Computed values

With DFT-HSE06, we obtain for rhombohedral Ba$_2$HgCu in R3m a formation energy from the elements of -0.27 eV/atom.

With DFT (LDA), we obtain for orthorhombic-I zirconium dioxide (remark: doubtful: it includes the strain energy of another functional's geometry) a formation energy from the elements of -3.88 eV/atom. In the lab, ZrO2 (phase not stated) shows a formation enthalpy of -1101 kJ/mol (298 K).